Calculated properties

r²SCAN predicts that F interstitial at the asymmetric Σ75 (3 -4 0)/(2 -11 10) grain boundary in bcc Mo (52.2°) (MLIP stability rank 1/129 (rank 1 most stable), solute coverage 0.67 atoms/nm²) has a nearest-neighbor F-Mo distance (shortest) of 2.16 Å, a Bader partial charge on the F solute of -0.82 e and a Voronoi cell volume of the F solute of 14.0 Å³.